Computed values

WMo(001) surface [P21/m, #11], thickness t = 20.5 Å by PBEsol -> surface energy 3.8 J/m2
Mo2S3Te, 2D sheet by WC -> mean electron effective mass 0.49 m_e
TiSi2-type TiGe2(010) surface, thickness t = 6.4 Å by PBEsol -> work function 4.6 eV
cristobalite-type BPO4 [I-4, #82], neutral native oxygen interstitial, 48-atom cell, chemical potentials of the pure elements by MACE-MPA-0+D3(BJ) (machine-learned potential) -> formation energy 2.3 eV